- Ca4MgS5 (space group Immm), (011)-oriented surface, half a layer of Mg termination above S, from the bulk band edges: DFT-HSE06 electron affinity 2.25 eV
- CdZnS2 (space group P-4m2), (112)-oriented surface, S termination above CdZn, from the bulk band edges: DFT-r2SCAN electron affinity 4.31 eV
- AgVP2S6 (space group P2/c), (110)-oriented surface, half a layer of S termination above S, Ag, P, half a layer of S and S, from the bulk band edges: DFT-HSE06 electron affinity 4.91 eV
- magnesium dimolybdate (MgMo2O7) (space group P21/c), (100)-oriented surface, O termination above O and Mo, from the bulk band edges: DFT-HSE06 electron affinity 5.32 eV
- Y2MgMnO6 (space group C2/m), (111)-oriented surface, O termination above O and O, from the bulk band edges: DFT-HSE06 electron affinity 3.13 eV
- Sr2FeUO6 (space group P21/c), (10-1)-oriented surface, O termination above O, from the bulk band edges: r2SCAN+U electron affinity 3.64 eV
- LaAsO3 (space group P21/m), (11-1)-oriented surface, O termination above AsO, from the bulk band edges: DFT-r2SCAN electron affinity 2.38 eV
- Ba(NH3)(BH4)2 (space group Pnma), (101)-oriented surface, 2 H termination above half a layer of H and H, from the bulk band edges: DFT-HSE06 electron affinity 0.52 eV